formula	symmetry	system	theory	remark	E_b to the dislocation (E_b > 0 attractive), E_F at midgap, q_core = 0, q_bulk = -1 [eV]
GaAs	#216	Ni substituting for Ga at the Ga core of an intrinsic (vacancy-type) Frank partial, Burgers vector b = 1/3⟨111⟩, dislocation line ∥ ⟨110⟩, stacking fault plane (111), most stable core found, defect spacing along the line 16.0 Å	dielectric-dependent r2SCAN hybrid on r2SCAN geometries	the same calculation in r2SCAN missed its lab check in Si	0.50